Calculated properties

ScC3Bi4 (P3m1, trigonal)
functional: r2SCAN+rVV10
volume: 23.4 Å³ per atom